Computed values

[DFT-LDA] Ga2NAs [P3m1], (11-20) slab, 7.1-Å-thick slab: computed band gap = 0.6 eV